Computed values

DFT (r2SCAN) gives the (010) surface of Ti2N2O [Cc] (10.2 Å film) a surface energy per unit area of 1.44 J/m². PET-OMat-S (machine-learned potential) predicts that a sheet of VNbAs2Br2 [Cm, no. 8] (1-layer slab) (remark: doubtful: it includes the strain energy of another functional's geometry) has a ΔH_f of -0.42 eV atom⁻¹.